Hf$_3$S$_4$SeTe (Cm), free-standing 2D crystal, 1 layer by HSE12s => valence band maximum below the vacuum level 5.6 eV